compound, system, functional, remark, A_iso(¹³C) [MHz], b(¹³C) (where A∥ = a + 2b) [MHz]
4H-SiC, "Cr atom occupying a Si lattice site, 4H polytype, charge -2, spin 2, on the quasi-cubic site of Si, about C3v symmetry, nucleus: C with 4 Si at 1.86 to 1.90 Å, 4.78 Å from the atom with the most spin, mean of 6 alike", r2SCAN on HSE06 geometries, in a test radical the isotropic part was over 25% off the all-electron value, 4.51, 0.39